Au_2 on ML 1T-SnS2, lowest total energy among the structures sampled, no cluster-surface reaction by rev-vdW-DF2 (remark: the same calculation in r2SCAN+rVV10 missed its lab check) -> E/atom above the bulk metal 1.49 eV, cluster binding energy per atom with respect to atoms in vacuum (> 0 if bound) 1.88 eV
IrSi (Pnma), MnP prototype, b < a < c setting, pure shear stress on (100) along [010], other strains free to relax by r2SCAN -> strain normal to the shear plane at 17.5% shear strain 0.4 %
gas-phase protolysis Rh(EtCp)(cod) + HI → Rh(cod)I + EtCpH, EtCpH: 1-ethylcyclopentadiene, cod: 1,5-cyclooctadiene by PBE0-D3(BJ)//ωB97X-D3(BJ) (remark: the same calculation in ωB97M-V missed its lab check on transition metals' reaction enthalpies) -> ΔH_rxn at 298 K 48.6 kJ mol⁻¹
polar orthorhombic (Pca21) HfO2 with Mg on 6.25% of the cation sites and compensating vacancies on 3.12% of the O sites, (111) film at +2% biaxial strain, one quasi-random Hf30Mg2O62 cell, uniform polarization reversal through the tetragonal structure by LDA (remark: the same calculation in r2SCAN+rVV10 missed its lab check; the tetragonal structure is distorted; real films switch at far lower fields) -> ideal coercive field from the steepest point of the switching energy profile, forward 10.8 MV/cm, intrinsic coercive field from max. dE/dP along the path, backward switching 10.2 MV/cm